DFT results

r²SCAN gives Hf7B6C3 (Cmmm) a product of resistivity and electron mean free path along the least favourable axis of 93.8 ×10⁻¹⁶ Ω m². r²SCAN+rVV10 gives B2 Be1 H6 (Ibam, No. 72) an electron effective mass for density of states calculations of 2.4 m0, a CB effective density of states at 300 K of 9.6e+19 cm⁻³, a gap to the next-higher conduction band of 0.28 eV, a valence-band hole effective mass of 1.6 m0, a density-of-states mass md* for holes of 3.1 m0 and a 300 K effective density of valence-band states NV of 1.4e+20 cm⁻³. r²SCAN gives Rh5Zn intermetallic (C2/m, No. 12) (remark: metallic, and in good metals electrons carry most of the heat) a Pugh's ratio B/G of 2.13, a longitudinal speed of sound of 5.88 km s⁻¹, a transverse elastic wave velocity vt of 3.16 km s⁻¹, an average sound velocity of 3.53 km s⁻¹, a ΘD of 439 K and a lower limit of lattice thermal conductivity of 1.2 W/(m K). r²SCAN gives Hf3Cu4Si4 (Immm) an EFG tensor eigenvalue Vzz for Cu of -1.91 ×10²¹ V/m², an asymmetry parameter of the electric field gradient at Cu of 0.63, an absolute value of the nuclear quadrupole coupling constant of copper of 10.2 MHz and a highest Cu NQR frequency of 5.42 MHz. r²SCAN predicts that RhPdSb (rhodium palladium antimonide) (P4/nmm, No. 129) has an imaginary dielectric function ε2 (interband only) at 3 eV of 12 and an imaginary dielectric function ε2 (interband only) at 5 eV of 5.6. r²SCAN+U predicts that Ba1 Mn1 O8 P2 (P-3, No. 147) has a m* of holes parallel to the (001) plane of 3.9 m0 and a mh* along c of 4.0 m0. r²SCAN predicts that BaPt2In intermetallic (P63/mmc, No. 194) has a DOS at EF with SOC of 0.40 per eV per atom. r²SCAN predicts that Pd6SnSbTe (I4mm) has a product of resistivity and electron mean free path along the least favourable axis of 58.1 ×10⁻¹⁶ Ω m². r²SCAN+rVV10 gives Rb4CaCd3Cl12 (rubidium calcium cadmium chloride) (Im-3m, No. 229) a mean atoms-in-molecules (AIM) basin volume for Rb of 30.1 Å3, a mean atoms-in-molecules (AIM) basin volume for Ca of 12.3 Å3, a mean atoms-in-molecules (AIM) basin volume for Cd of 15.1 Å3 and a mean atoms-in-molecules (AIM) basin volume for Cl of 32.4 Å3. r²SCAN gives Na2MnInSe4 (sodium manganese indium selenide) (P2/m, No. 10) an ωp of 1.56 eV, an RMS Fermi velocity of 3.13 ×10⁵ m/s, a product of electrical resistivity ρ and carrier mean free path λ of 67.4 ×10⁻¹⁶ Ω m², an ωp,min of 0.93 eV, a highest plasma frequency ωp in any direction of 1.83 eV and a ρ0λ along the best axis of 51.8 ×10⁻¹⁶ Ω m². r²SCAN+rVV10 gives EuAu3(CN)6·3H2O (P63/mcm, No. 193) a 1s-projected local density of states at the Fermi level per eV per hydrogen atom of 0.001. r²SCAN+rVV10 gives La4SiBr6 (Pbam) a mean atomic volume of 39.0 A^3/atom. r²SCAN predicts that Hf2TiAl intermetallic (Pmma, No. 51) has a DOS at EF with SOC of 0.56 per eV per atom and a cohesive energy per atom with spin-orbit coupling (SOC) of 5.27 eV atom⁻¹. r²SCAN predicts that Ca3Co4Ge4 (calcium cobalt germanide) (I-43m, No. 217) has a mean atomic volume of 17.5 A^3/atom. r²SCAN predicts that RhCu2Zn5 intermetallic (I4/mmm, No. 139) has a mean atomic volume of 12.9 A^3/atom. r²SCAN+rVV10 gives C14H10F4N2O4 (P-1) a N 2p orbital occupancy per atom of 3.4, a nitrogen 2p band centre (filled states only, valence band top at zero) of -4.11 eV, a F 2p orbital occupancy per atom of 5.2 and a fluorine 2p band centre (filled states only, valence band top at zero) of -5.82 eV. r²SCAN gives Ni3Ir2 intermetallic (R-3m, No. 166) a normalized volume derivative of the magnetic moment, (V/M)(dM/dV) of 1.64 and an inverse volume compressibility of 260 GPa. r²SCAN+rVV10 shifted to the HSE06 gap predicts that C2HK5N4 (P4/ncc, No. 130) has a RI (long-wavelength limit) of 1.68, an electronic contribution to the dielectric constant of 2.81, an optical constant n at 589 nm of 1.71, a double refraction at long wavelengths of 0.221, a birefringence value (Δn) at λ = 589 nm of 0.243 and a V-number of 31. r²SCAN predicts that Y3Pt2AuIn3 intermetallic (P-62m, No. 189) has a mean atomic volume of 22.0 A^3/atom. r²SCAN predicts that NaSrCoH6 (sodium strontium cobalt hydride) (F-43m, No. 216) has an energy above the hull (EAH) of 0.0 meV per atom, an energy of cohesion of 2.88 eV atom⁻¹ and a crystal density of 3.09 g/cc. r²SCAN gives Sc2Pd6B (P4/mmm) a Sc 3d orbital occupancy per atom of 1.6, a Sc 3d-band center vs. EF (occupied states) of -3.43 eV, a Pd 4d orbital occupancy per atom of 9.3, a Pd 4d-band center vs. EF (occupied states) of -3.95 eV, a B 2p orbital occupancy per atom of 2.5 and a B 2p-band center vs. EF (occupied states) of -5.20 eV. r²SCAN predicts that Li5NbO5 (lithium niobium oxide) (C2/c, No. 15) has an elastic stiffness constant C46 of 14.1 GPa. r²SCAN gives Sc2TaRu5Si2 (scandium tantalum ruthenium silicide) (P4/mbm, No. 127) a product of resistivity and electron mean free path along the least favourable axis of 36.3 ×10⁻¹⁶ Ω m². r²SCAN gives DyIrSi (dysprosium iridium silicide) (Pnma, No. 62) an average imaginary part of the interband relative permittivity (800–2500 nm) of 23.